Simulation summary

- In3GaAs4 (R3m, no. 160): LAK (remark: doubtful: it includes the strain energy of another functional's geometry) formation energy from the elements -0.43 eV per atom
- Al2SSe2 (I41md): r²SCAN+D4 (remark: doubtful: it includes the strain energy of another functional's geometry) formation energy from the elements -1.05 eV per atom
- Hg7S4Se3 (R3m, no. 160): PBEsol formation energy from the elements -0.19 eV per atom
- BaScZn2Ge2 (P-3m1, no. 164): PBEsol formation energy from the elements -0.55 eV per atom
- HfRhPtZn (I-4m2, no. 119): r2SCAN formation energy from the elements -0.94 eV per atom
- TaReSi (P-62m, no. 189): HSE06 (remark: doubtful: it includes the strain energy of another functional's geometry) formation energy from the elements -0.59 eV per atom
- Cs2BaH4 (I4/mmm, no. 139): WC formation energy from the elements -0.42 eV per atom
- Fr2TlInI6 (Fm-3m, no. 225): HSE06 formation energy from the elements -1.12 eV per atom
- sodium metaborate (NaBO2) (I-42d, no. 122): PBEsol formation energy from the elements -2.25 eV per atom [lab value: NaBO2 (R-3c): formation enthalpy = -977 kJ/mol (298 K)]
- TiVS2Te2 (P-6m2, no. 187): r²SCAN+rVV10 formation energy from the elements -0.89 eV per atom
- Zr2Ti2GeSi (P4mm, no. 99): r2SCAN formation energy from the elements -0.83 eV per atom
- Zr2ZnAl (I4/mmm, no. 139): rev-vdW-DF2 (remark: doubtful: it includes the strain energy of another functional's geometry) formation energy from the elements -0.37 eV per atom
- ScSb2O4Cl (P4/mmm, no. 123): r2SCAN formation energy from the elements -2.19 eV per atom
- Sc3CoAu2 (P4/mmm, no. 123): SevenNet-0 (machine-learned potential) formation energy from the elements -0.68 eV per atom
- ZrSH2 (R3m, no. 160): PBEsol formation energy from the elements -1.02 eV per atom
- Ca4N2HCl (R-3m, no. 166): LDA formation energy from the elements -1.45 eV per atom